First-principles data

a mean-field microkinetic model on rev-vdW-DF2 (worse than guessing on published processes) gives thermal ALD of NiSi on Ni/Si-terminated NiSi(111) from Ni(iPr-amd)2, then Si2H6 (doses: 10 Pa for 2 s then 100 Pa for 10 s, with 5 s purges, iPr-amd: N,N'-diisopropylacetamidinate) (remark: this model missed its lab check; growth from the precursor alone may be false; the precursor already loosens a ligand as it lands; the model has no sink for the precursor's carbon, so any that stays limits growth; no growth of NiSi, with solid C favoured; that may be false, as this functional puts deposition too far uphill) a net Ni growth per cycle at 200 °C of 0.00 atoms/nm² and a net Si growth per cycle at 200 °C of 0.00 atoms/nm².
a mean-field microkinetic model on rev-vdW-DF2 (worse than guessing on published processes) gives the Ni(PF3)4/SiH3CH3 thermal ALD process for Ni2Si on Ni-terminated δ-Ni2Si(100) (indexed with b < a < c) (doses: 10 Pa for 2 s then 100 Pa for 10 s, with 5 s purges) (remark: this model missed its lab check; growth from the precursor alone may be false; saturation is unsure, as dense layers rebuild the surface; unlimited, CVD-like growth from an endless supply of gas, off the film's composition; not yet steady) a net Ni growth per cycle at 100 °C of 0.39 atoms/nm² and a net Si growth per cycle at 100 °C of 0.78 atoms/nm².
a mean-field microkinetic model on rev-vdW-DF2 (worse than guessing on published processes) predicts that thermal ALD, film: NiSi2, starting surface: NiSi2(111), Si-terminated, pulse sequence: NiCl2, Si3H8 (doses: 10 Pa for 2 s then 100 Pa for 10 s, with 5 s purges) (remark: this model missed its lab check; growth from the precursor alone may be false; some by-products' volatility is assumed; saturation is unsure, as dense layers rebuild the surface; unlimited, CVD-like growth from an endless supply of gas; the amount may depend on the film's assumed reach) has a net Ni growth per cycle at 400 °C of 43 atoms/nm² and a net Si growth per cycle at 400 °C of 87 atoms/nm².